r2SCAN+rVV10 predicts that YTlGeCl$_6$ in P312 has a size of the Ge NMR quadrupolar coupling C$_Q$ of 0.273 MHz, a highest Ge NQR frequency of 0.045 MHz, a chlorine electric field gradient (V$_{zz}$) of -5.56 ×10²¹ V/m², a (V$_{xx}$ − V$_{yy}$)/V$_{zz}$ at the Cl site of 0.82, a size of the Cl NMR quadrupolar coupling C$_Q$ of 11.0 MHz and a highest Cl NQR frequency of 6.08 MHz.
r²SCAN gives BaMgO2 in P4/nmm a size of the Mg NMR quadrupolar coupling C$_Q$ of 4.55 MHz and a highest Mg NQR frequency of 1.37 MHz.
r2SCAN+rVV10 gives Ta$_2$Cr$_2$O$_{11}$ in R$\bar{3}$m a size of the Ta NMR quadrupolar coupling C$_Q$ of 279 MHz and a highest Ta NQR frequency of 59.8 MHz.
r²SCAN predicts that IrNiBaGe$_2$ in I$\bar{4}$m2 has a size of the Ni NMR quadrupolar coupling C$_Q$ of 2.90 MHz, a highest Ni NQR frequency of 1.45 MHz, a germanium electric field gradient (V$_{zz}$) of 3.72 ×10²¹ V/m², a (V$_{xx}$ − V$_{yy}$)/V$_{zz}$ at the Ge site of 0.56, a size of the Ge NMR quadrupolar coupling C$_Q$ of 17.6 MHz and a highest Ge NQR frequency of 2.86 MHz.